DFT results

## monoclinic lead chromate
RPBE results
remark: it relaxed far from the starting structure
elastic stiffness c33: 30.2 GPa
elastic stiffness c44: 11.9 GPa
elastic stiffness c66: 14.3 GPa